crystal, system, functional, remark, result
"Rh_2 on Ru(0001)-(2×2)-O (0.25 ML, hcp sites)", -, r²SCAN+rVV10, "the slab's magnetism may be an artefact; this method missed its lab check; reactions weren't searched for, so a lower one may exist", energy difference E(surface bonds broken) − E(lowest intact form) 0.26 eV
oxygen vacancy with incorporated hydrogen near the interface between amorphous SiO2 and the amorphous InGaZnO4 beneath it, 5.6 angstroms inside the SiO2 (amorphous) from interface 1, DFT-r2SCAN, one site in one model; not checked against measurements, "binding energy (positive if bound) relative to interstitial H 4.1 Å into the amorphous SiO2, Fermi level at the CBM of amorphous InGaZnO4 1.16 eV"
the Σ59 (553)[1-10] symmetric tilt grain boundary in diamond-cubic C, -, DFT-r2SCAN, not checked against measurements; the work of separation may be too high; may not be converged; the cut leaves faces that lie above the crystal's plain ones, work of separation 6.73 J/m²
bare (0001)-oriented α-Al2O3 substrate, "ordered monolayer of the carboxylic acid C13H26O2 (R-COOH → RCOO* + H*, R = dodecyl, H* on a surface anion), 3.41 molecules/nm², 2 per cell", rev-vdW-DF2, this kind of calculation missed its lab check; such tilts were far too large, mean θ_tilt (tail axis to surface normal) 53 degrees
aluminium nitride (AlN), -, r²SCAN+rVV10//rev-vdW-DF2, not checked against measurements, "Δ_fH at T = 298 K, harmonic, referenced to Al(s) + N2(g) at p(N2) = 1 bar -1.662 eV/atom"
1L-MoS2 on polar 1L-CuInP2Se6, "cells: 2×2 on 1×1, polar layer: strained to match, dipole toward MoS2, Cu side at the interface", HSE06 on r²SCAN+rVV10 geometries, not checked against measurements, computed band-gap energy 1.80 eV
amorphous HfO2 with a surface F density of 6.7 nm⁻², "reaction aniline → NHPh* + H* (by N-H scission), cell footprint 1.19 nm², gas pressure set to 10 Pa", transition-state theory on r²SCAN+rVV10, "this method missed its lab check on sticking probabilities; includes a rearrangement of the surface; one patch of a glass that a learned potential made; the product can fall back, so it assumes a further step that takes 1 s; the slab has a lower form; with estimated vibrations", "log10(r_net / s⁻¹) per site at 150 °C, competing reactions neglected -12.7; log10(r_net / s⁻¹) per site at 250 °C, competing reactions neglected -10.5; log10(r_net / s⁻¹) per site at 350 °C, competing reactions neglected -10.6; log10(r_net / s⁻¹) per site at 450 °C, competing reactions neglected -11.0"
Si(111):H with a single H on every topmost Si atom, "C atom (in C9H24HfN3; bonded to 3 H and C; one of 3 alike) of the adsorbed product of the step Si-H* + Hf(NEtMe)4 → Si-Hf(NEtMe)3* + HNEtMe, adsorbed at an areal density of 0.87/nm²", HSE06 ΔSCF on r²SCAN+rVV10 geometries, "its lab check passed, but had no case like this; the product may have lower forms", "C 1s BE (vs. E_vac of the adsorbate-free surface, one-point calibration to experiment) 289.80 eV"